Computed values

With B3LYP-D4/C-PCM with 12 explicit outer waters, we obtain for aqueous [In(C2H3N3)2(OH)(H2O)3]²⁺ (octahedral, singlet, ligand bound by 2 ring N, protonated at ring N ×2; ligand, in any protonation state: 1,2,4-triazole) a mean In–N_ring bond distance of 2.236 angstrom, a mean In–O(hydroxido) bond length of 2.102 angstrom, a mean In–O(H2O) bond length of 2.256 angstrom, a number of hydrogen bonds donated to outer-sphere water molecules of 8 and a number of H-bonds accepted from outer-shell waters of 5.